hybrid DFT (HSE06) predicts that KMg2Zn2P3 (No. 166) has a calculated smallest direct gap of 2.17 eV.

DFT (r2SCAN) predicts that V6WOs (No. 123) has a magnetic moment per atom of 0.0 Bohr magnetons per atom.

PET-MAD, harmonic (on a structure that the potential relaxed and DFT didn't) predicts that CuAl2Cl7 (No. 5) has a wavenumber of the lowest-lying q = 0 optical phonon computed with an ML potential (negative for an unstable mode) of 51 cm-1, a highest Γ-point phonon frequency without LO-TO splitting (machine-learning potential) of 555 cm-1, a lowest phonon frequency at cell-doubling wavevectors from a machine-learning potential (negative if imaginary) of 24 cm-1, a wavenumber of the largest imaginary mode from a machine-learned force field (written as negative, 0 if absent) of 0 cm-1, a MLIP maximum phonon frequency of 574 cm-1 and a first moment of the normalised phonon DOS from a machine-learned potential of 203 cm-1.

r²SCAN+rVV10 predicts that KFeN (No. 129) has a largest local moment of 2.65 μ_B, a net magnetization of 0.00 T, an abs((N_↑ − N_↓)/(N_↑ + N_↓)) at EF of 0.0 % and an energy change from FM to the most stable non-FM ordering of -292.8 meV per magnetic atom.

DFT-PBE predicts that ScZrPt (No. 70) has a magnetic moment per atom of 0.0 Bohr magnetons per atom.

r²SCAN+rVV10 gives CoICl (No. 9) a maximum altermagnetic spin splitting of 0.29 eV, a mean altermagnetic band splitting of 0.063 eV and an energy of the lowest non-altermagnetic order relative to the lowest altermagnetic order of 9.5 meV per magnetic atom.

PBEsol+DMFT at 600 K, paramagnetic predicts that BeMnF4 (No. 63) (double counting: following, kelvin: 600) has a paramagnetic bandgap Eg calculated with DMFT of 7.2 eV, a maximum persistent local moment μ_loc (one Cartesian component, paramagnetic DMFT) of 4.9 μ_B and a largest equal-time local moment along one axis in DMFT of 4.93 μ_B.

DFT-PBE gives Fe2WO6 (I4122) a formation energy per atom of -1.6 eV atom⁻¹.

Measurements on Mn2SiO4 (Pnma) find a formation enthalpy of -1730.5 kJ/mol (298 K). hybrid DFT (HSE06) gives tephroite (Mn2SiO4) a formation energy per atom of -2.4 eV atom⁻¹.

hybrid DFT (HSE06) gives Fe(SCN)2 (C2/m) a calculated smallest direct gap of 3.00 eV.

hybrid DFT (HSE06) gives Li15Lu16AuO32 (No. 1) a formation energy per atom of -3.0 eV atom⁻¹.

r²SCAN linear response, mean field predicts that NaMnP (No. 62) has a mean-field T_N from linear-response exchange constants of 881 K.

DFT-PBE predicts that Zr2Ga7Ge (No. 44) (NM calculation) has a crystal density of 6.83 g/cm^3, a crystal binding energy relative to isolated atoms of 3.80 eV atom⁻¹ and a total DOS at the Fermi energy of 0.35 per eV per atom.

the learned potential PET-OMATPES, at its own relaxed structure and not DFT's gives CeNi2Zn4 (No. 139) a volume V after geometry optimisation with a machine-learned force field of 15.01 A^3/atom, a ML-potential energy of formation for structures optimised with the same potential of -0.241 eV atom⁻¹ and a ML-potential decomposition energy (negative if stable, all structures relaxed with the same potential) of 95 meV atom⁻¹.

DFT (r2SCAN) predicts that olivine-type LiMgPO4 has a crystal density of 3.01 g/cm^3, an energy relative to competing phases of -19 meV atom⁻¹ and a crystal binding energy relative to isolated atoms of 5.35 eV atom⁻¹.

r²SCAN+U gives KAgNi2F6 (No. 26) a crystal density of 5.02 g/cm^3 and an energy relative to competing phases of 10 meV atom⁻¹.